Compound  System  Functional  Hirshfeld charge on Mo [e]  Integrated spin density on the Mo atom (Hirshfeld partitioning)
gaseous Mo(C2Me2)(CO)5⁻  doublet, in loosely held pieces, anion of: (2-butyne)pentacarbonylmolybdenum  ωB97X-D3(BJ)  0.17  0.23